[HSE06 on r²SCAN geometries] non-crystalline In–Ga–Zn oxide with [In]:[Ga]:[Zn] = 1:3:6, O atom (bonded to 3 Ga; to 3 Ga and 1 Zn without the defect; 2.27 Å from the defect) at an O vacancy (charge +2; the missing O was bonded to 1 Ga and 3 Zn; nearest metals Zn at 2.2 Å, Ga at 2.3 Å, Zn at 2.5 Å, Zn at 2.6 Å and Ga at 3.1 Å) (remark: such values missed their lab check; a learned potential made the glass; includes a lasting rearrangement of the glass): ¹⁷O C_Q = 5.93 MHz
[DFT-r2SCAN] non-crystalline In–Ga–Zn oxide with [In]:[Ga]:[Zn] = 1:4:1, O atom (bonded to 1 Ga and 2 Zn; 2.76 Å from the defect) at an O vacancy holding two H (charge +2; as one H on metal and a hydroxyl; the missing O was bonded to 3 Ga; nearest metals Ga at 1.5 Å, Zn at 2.9 Å, Ga at 3.0 Å, Ga at 3.0 Å and Ga at 3.0 Å) (remark: such values missed their lab check; a learned potential made the glass; includes a lasting rearrangement of the glass): ¹⁷O C_Q = 4.98 MHz, asymmetry parameter of the nuclear quadrupole interaction = 0.56
[HSE06 on r²SCAN geometries] a-InGaZnO4 (low density, 5.53 g/cc), O atom (bonded to 2 In and 1 Zn; 3.21 Å from the defect) at an O vacancy with one H 2.2 Å away (charge -1; as H on metal; the missing O was bonded to 2 In and 1 Ga; the metals nearest to the vacant site are In at 1.4 Å, In at 1.9 Å, Ga at 2.9 Å, Zn at 3.0 Å and Ga at 3.1 Å) (remark: such values missed their lab check; a learned potential made the glass; it may ionize in a larger cell; metals trap two of the electrons, and in HSE06 such forms are almost never as stable as charge +1): ¹⁷O C_Q = 4.92 MHz
[DFT-r2SCAN] amorphous In-Zn oxide (In:Zn = 1:5), O atom (bonded to 2 In and 2 Zn; 3.79 Å from the defect) at an O vacancy (charge 0; the missing O was bonded to 1 In and 3 Zn; nearest metals Zn at 1.5 Å, Zn at 2.0 Å, Zn at 2.4 Å, In at 2.5 Å and Zn at 3.1 Å) (remark: such values missed their lab check; a learned potential made the glass): ¹⁷O C_Q = 2.04 MHz, asymmetry parameter of the nuclear quadrupole interaction = 0.81
[LAK on r²SCAN geometries] amorphous In-Ga mixed oxide with a molar In-to-Ga ratio of 1:2, O atom (bonded to 3 In and 1 Ga; to 2 In and 2 Ga without the defect; 3.55 Å from the defect) at an O vacancy (charge 0; the missing O was bonded to 3 Ga; nearest metals Ga at 1.6 Å, Ga at 2.0 Å, Ga at 2.1 Å, In at 3.3 Å and Ga at 3.4 Å) (remark: such values missed their lab check; a learned potential made the glass; includes a lasting rearrangement of the glass): ¹⁷O C_Q = 2.39 MHz
[HSE06 on r²SCAN geometries] non-crystalline In–Ga–Zn oxide with [In]:[Ga]:[Zn] = 3:2:1, O atom (bonded to 2 Ga; to 1 In and 2 Ga without the defect; 3.69 Å from the defect) at interstitial H (charge -1; as a hydroxyl; nearest metals Ga at 2.3 Å, In at 2.5 Å, Ga at 2.5 Å, In at 2.6 Å and In at 2.9 Å) (remark: such values missed their lab check; a learned potential made the glass; metals trap two of the electrons, and in HSE06 such forms are almost never as stable as charge +1; includes a lasting rearrangement of the glass): ¹⁷O C_Q = -4.96 MHz
[DFT-r2SCAN] amorphous In-Zn mixed oxide with a molar In-to-Zn ratio of 5:1, O atom (neighbours In at 2.11 Å (which has 5 O), In at 2.14 Å (5 O), In at 2.20 Å (5 O); 3.22 Å from the defect) at an O vacancy (charge +2; the missing O was bonded to 3 In; nearest metals In at 2.3 Å, In at 2.5 Å, In at 3.0 Å, In at 3.6 Å and In at 3.7 Å) (remark: such values missed their lab check; a learned potential made the glass; includes a lasting rearrangement of the glass; the sign means little, as η is near 1): ¹⁷O C_Q = 4.26 MHz, asymmetry parameter of the nuclear quadrupole interaction = 0.90
[DFT-r2SCAN] amorphous In-Zn oxide (In:Zn = 2:1), O atom (bonded to 3 In and 1 Zn; 3.28 Å from the defect) at an O vacancy holding one H (charge +1; as H on metal; the missing O was bonded to 3 In and 1 Zn; nearest metals In at 2.3 Å, In at 2.4 Å, In at 2.4 Å, Zn at 2.7 Å and In at 2.9 Å) (remark: such values missed their lab check; a learned potential made the glass; the structure isn't a minimum in HSE06; includes a lasting rearrangement of the glass): ¹⁷O C_Q = 2.26 MHz, asymmetry parameter of the nuclear quadrupole interaction = 0.85